First-principles data

r²SCAN run on BaCuGe in No. 187, (10-11) slab finished: surface energy = 0.65 J/m²
r²SCAN run on MgAg6Sn in Pmm2, (010) surface finished: surface energy = 0.79 J/m²